Simulation summary

| crystal | space group | method | electronic density of states near the Fermi level (within about 0.2 eV) [states/eV per atom] | average v_F [10⁵ m/s] | spin polarization around the Fermi energy [%] | maximum local spin moment [μ_B] |
|---|---|---|---|---|---|---|
| AgIrCo2 | Pmm2 | LDA | 1.177 | 2.295 | -36.55 | 1.731 |